HfTaS2Se2 (P-3m1) by HSE03 => density of states within about 0.4 eV of the Fermi energy 0.287 states/eV per atom